## adsorbate-free Rh (111) facet, surface Rh atom (bonded to 9 Rh, and to N of the adsorbate; 0.2 Å above the adsorbate-free surface's top heavy atom) beside intact adsorbed NF3, adsorbed at a surface density of 1.01 × 10¹⁴ per cm²
PBEsol ΔSCF on r²SCAN+rVV10 geometries results
remark: its lab check passed, but had no case like this; at best metastable, as a reacted form is lower
Rh 3d5/2 core-electron binding energy (CEBE) from EF on a scale anchored to one measured line: 307.25 eV
Rh 3d5/2 binding energy shift relative to the substrate peak: 0.03 eV